* InGaZnO₄ (amorphous, quench rate = 270 K/ps), Ga atom (neighbours O at 1.84, 1.90 and 1.92 Å; H at 1.61 Å; nearest metal Zn at 3.08 Å; 1.62 Å from the defect) at an O vacancy holding two H (charge 0; as two H on metals; the missing O was bonded to 2 Ga and 1 Zn; nearest metals Zn at 1.8 Å, Ga at 2.0 Å, Ga at 2.2 Å, In at 3.6 Å and Zn at 3.7 Å): LAK ΔSCF on r²SCAN geometries (remark: not checked against measurements; a learned potential made the glass; includes a lasting rearrangement of the glass) Ga 2p core-level shift (CLS) from the mean Ga binding energy in the pristine film 0.03 eV